C dangling bond with three Si neighbors and an added H atom near the 4H-SiC(11-20)/SiO2 interface, distance 0.9 Å from interface 1 into 4H-SiC by HISS (remark: one site in one model; shallow levels aren't counted; a lower structure may be missing) -> charge state of lowest formation energy for EF from Ev to Ec of 4H-SiC 0.00 e